Calculated properties

Task: estimate the r2SCAN+rVV10 result for Ge2Te2Se (space group Cmc21).
Answer: incompressibility 42 GPa